Computed values

We ran r2SCAN on Au1 Ca2 Ge4 Pt3 (P-4m2, tetragonal) and found that its electric field gradient (EFG) Vzz at gold nuclei is 6.77 ×10²¹ V/m² and its EFG asymmetry parameter η at the Au site is 0.00. When Au1 Ba1 Bi3 (Pmn2_1, orthorhombic) is calculated with r²SCAN+rVV10, the electric field gradient (EFG) Vzz at gold nuclei is 7.94 ×10²¹ V/m² and the EFG asymmetry parameter η at the Au site is 0.83.